{"compound": "wurtzite GaN", "space_group": "P63mc", "system": "interstitial Ru, charge +1, spin 1/2, about Cs symmetry, nucleus: Ga with 4 N at 1.90 to 1.94 Å, 4.2 Å from the atom with the most spin", "method": "PBEsol on HSE06 geometries", "remark": "this charge is never the stable one", "quadrupole coupling eQVzz/h of ⁶⁹Ga [MHz]": 2.85, "net spin on the atom (in its Voronoi cell) [electrons]": 0.028}